Sb2O3 (Pccn), holes; HSE06 + spin-orbit coupling; Seebeck coefficient at 900 K and a carrier concentration of 1e+18 cm⁻³: 675 μV/K; Seebeck coefficient at 900 K and a carrier concentration of 1e+19 cm⁻³: 477 μV/K; Seebeck coefficient at 900 K and a carrier concentration of 1e+20 cm⁻³: 285 μV/K; Seebeck coefficient at 900 K and a carrier concentration of 1e+21 cm⁻³: 129 μV/K
AlVO4 (I-4), free carriers (electrons); r2SCAN + spin-orbit coupling; Seebeck coefficient at 900 K and a carrier concentration of 1e+18 cm⁻³: -856 μV/K; Seebeck coefficient at 900 K and a carrier concentration of 1e+19 cm⁻³: -658 μV/K; Seebeck coefficient at 900 K and a carrier concentration of 1e+20 cm⁻³: -459 μV/K; Seebeck coefficient at 900 K and a carrier concentration of 1e+21 cm⁻³: -260 μV/K
Li14P2O3N6 (P-3), valence-band holes; HSE06 + spin-orbit coupling; Seebeck coefficient at 900 K and a carrier concentration of 1e+18 cm⁻³: 848 μV/K; Seebeck coefficient at 900 K and a carrier concentration of 1e+19 cm⁻³: 650 μV/K; Seebeck coefficient at 900 K and a carrier concentration of 1e+20 cm⁻³: 451 μV/K; Seebeck coefficient at 900 K and a carrier concentration of 1e+21 cm⁻³: 250 μV/K
Ti(SeO3)2 (P21/c), electrons; HSE06 + spin-orbit coupling; Seebeck coefficient at 900 K and a carrier concentration of 1e+18 cm⁻³: -788 μV/K; Seebeck coefficient at 900 K and a carrier concentration of 1e+19 cm⁻³: -590 μV/K; Seebeck coefficient at 900 K and a carrier concentration of 1e+20 cm⁻³: -392 μV/K; Seebeck coefficient at 900 K and a carrier concentration of 1e+21 cm⁻³: -196 μV/K